First-principles data

NbV2Al in P4/mmm by r²SCAN -> imaginary part of the interband dielectric function at 3 eV 22, imaginary part of the interband dielectric function at 5 eV 9.9